Computed values

We ran PBE0-D3(BJ) on r2SCAN+rVV10 geometries on the reaction Si-O + CH3OH → Si-OCH3 + H-O of one molecule with one Si-O bond in borophosphosilicate glass with three B and two P to 14 Si (modelled as Si28B6P4O75) (at one 1.6 Å bond picked as typical, with the attacked Si bonded to 4 O, and the leaving O to 2 Si at an angle of 138° to the bond) (remark: not checked against measurements; the glass is a bond-switching model) and found that its encounter complex energy relative to the infinitely separated molecule and glass is 0.24 eV.
We ran r2SCAN+rVV10 on the reaction Si-O + H2S → Si-SH + H-O of one molecule with one Si-O bond in porous organosilica glass (SiCOH) with Me/Si = 2/3 (simulation cell: Si27C18O45H54) (attack at Si bearing 3 O and 1 C, leaving O attached to 2 Si with a bond angle of 151°, at one 1.63 Å bond selected for a low-energy product) (remark: not checked against measurements; the glass is a bond-switching model) and found that its encounter complex energy relative to the infinitely separated molecule and glass is -0.40 eV.
We ran r2SCAN on r2SCAN+rVV10 geometries on the reaction Zr-O + H2 → Zr-H + H-O of one molecule with one Zr-O bond in amorphous Zr2Al2O7 (at one 2.21 Å bond picked as typical, with the attacked Zr bonded to 7 O, and the leaving O to 2 Al and 1 Zr at angles of 97° and 139° to the bond) (remark: not checked against measurements; a learned potential made the glass; the search is unsure in glasses with a metal) and found that its encounter complex energy relative to the infinitely separated molecule and glass is 1.20 eV.
We ran PBE0-D3(BJ) on r2SCAN+rVV10 geometries on the reaction Ge-Ge + HCl → Ge-Cl + H-Ge of one molecule with one Ge-Ge bond in amorphous GeSe network (at one 2.52 Å bond picked as typical, with the attacked Ge bonded to 4 Ge, and the leaving Ge to 2 Se and 2 Ge at angles of 85°, 114° and 120° to the bond) (remark: not checked against measurements; a learned potential made the glass) and found that its encounter complex energy relative to the infinitely separated molecule and glass is 0.48 eV.
We ran r2SCAN on r2SCAN+rVV10 geometries on the reaction As-As + HF → As-F + H-As of one molecule with one As-As bond in amorphous As2Se3 network (one 2.55 Å As–As bond picked for a low transition state, attacked As bonded to 2 Se and 1 As, leaving As bonded to 2 Se and 1 As at 101° and 103° to the bond) (remark: not checked against measurements; a learned potential made the glass) and found that its encounter complex energy relative to the infinitely separated molecule and glass is -0.34 eV.
We ran PBE0-D3(BJ) on r2SCAN+rVV10 geometries on the reaction P-O + CH3OH → P-OCH3 + H-O of one molecule with one P-O bond in P-doped amorphous SiO2 (PSG) with eight Si atoms for every P atom (simulation cell Si32P4O74) (for one representative 1.58 Å P–O bond, attacked P coordinated by 4 O, leaving O by 2 P, P–O–P angle 132°) (remark: not checked against measurements; the glass is a bond-switching model) and found that its encounter complex energy relative to the infinitely separated molecule and glass is -0.22 eV.
We ran PBE0-D3(BJ) on r2SCAN+rVV10 geometries on the reaction Ge-Se + HF → Ge-F + H-Se of one molecule with one Ge-Se bond in amorphous GeSe2 network (for one representative 2.38 Å Ge–Se bond, attacked Ge coordinated by 4 Se, leaving Se by 2 Ge, Ge–Se–Ge angle 80°) (remark: not checked against measurements; a learned potential made the glass) and found that its encounter complex energy relative to the infinitely separated molecule and glass is -0.29 eV.
When the reaction Si-O + H2S → Si-SH + H-O of one molecule with one Si-O bond in silicon oxycarbide (amorphous, 9 at% C, 0 at% H, model formula Si42C10O64) (single site chosen for a low-energy TS and product: bond length 1.67 Å, Si under attack bound to 4 O, departing O bound to 2 Si with a bond angle of 133°) is calculated with r2SCAN+rVV10 (remark: not checked against measurements; the glass is a bond-switching model), the encounter complex energy relative to the infinitely separated molecule and glass is -0.47 eV.
When the reaction La-O + H2 → La-H + H-O of one molecule with one La-O bond in amorphous LaAlO3 network (single typical site, bond length 2.68 Å, first shell of target La: 6 O, of leaving O: 1 Al and 3 La, angles to the bond at O: 92°, 100°, 141°) is calculated with PBE0-D3(BJ) on r2SCAN+rVV10 geometries (remark: not checked against measurements; a learned potential made the glass; other bonds change too; the search is unsure in glasses with a metal), the encounter complex energy relative to the infinitely separated molecule and glass is 0.85 eV.
We ran r2SCAN on r2SCAN+rVV10 geometries on the reaction Mg-O + H2 → Mg-H + H-O of one molecule with one Mg-O bond in amorphous MgSiO3 network (one representative bond of length 2.03 Å between the attacked Mg (bound to 5 O) and the departing O (bound to 1 Si and 2 Mg, at 121° and 124° to the bond)) (remark: not checked against measurements; a learned potential made the glass; the search is unsure in glasses with a metal) and found that its encounter complex energy relative to the infinitely separated molecule and glass is 0.42 eV.